Formula; Symmetry; Functional; Result
Hf4C3S; Cmmm, no. 65; rSCAN; computed band gap 0.0 eV
SbAlO3; R3m, no. 160; AM05; formation energy from the elements -2.1 eV/atom